r²SCAN run on CoFe3 (space group P4/nmm) finished: real part of the dielectric constant at a wavelength of 633 nm = -2.3, imaginary part of the dielectric constant at a wavelength of 633 nm = 18
r²SCAN run on CuPdSi (space group P4/nmm) finished: real part of the dielectric constant at a wavelength of 633 nm = -8.3, imaginary part of the dielectric constant at a wavelength of 633 nm = 12
r²SCAN run on Au3AgCa3 (space group Imm2) finished: real part of the dielectric constant at a wavelength of 633 nm = -9.4, imaginary part of the dielectric constant at a wavelength of 633 nm = 13
r²SCAN run on Al5Sc3 (space group Cmcm) finished: real part of the dielectric constant at a wavelength of 633 nm = -2.0, imaginary part of the dielectric constant at a wavelength of 633 nm = 18